When reacted AlCl3 (split into AlCl2 (on O and Zn) and Cl (on Zn)) on hydroxylated wz-ZnO(0001) (5.6 μ-OH nm⁻²) (adsorbate coverage of 0.92 per nm²) is calculated with r2SCAN on r2SCAN+rVV10 geometries (remark: the slab has an unscreened polarization field; other products may be lower), the vacuum level with the adsorbate relative to that of the adsorbate-free surface is 2.20 eV. We ran r2SCAN on r2SCAN+rVV10 geometries on reacted acetic acid (split into C2H3O2 (on Ta) and H (on O)) on amorphous Ta2O5 bearing 4.7 OH groups per square nanometer (adsorbate coverage of 0.79 per nm²) (remark: one small patch, and a learned potential made the glass; the surface is metastable, as it has a lower form; other products may be lower) and found that its vacuum level with the adsorbate relative to that of the adsorbate-free surface is 0.28 eV.